DFT results

amorphous InGaZnO4 generated with a cooling rate of 270 K/ps, In atom (with a share of the trapped electrons; neighbours O at 2.16, 2.19 and 2.19 Å; nearest metal In at 2.85 Å; 2.6 Å from the defect) at interstitial H (charge -1; as a hydroxyl; nearest metals Ga at 2.2 Å, In at 2.6 Å, In at 2.6 Å, Zn at 2.9 Å and In at 3.4 Å); LAK on r2SCAN geometries (remark: such values missed their lab check, which had only other elements; a learned potential made the glass; it may ionize in a larger cell; metals trap two of the electrons, and in HSE06 such forms are almost never as stable as charge +1); nuclear quadrupole interaction constant C_Q(¹¹⁵In): 260 MHz; EFG asymmetry parameter η: 0.54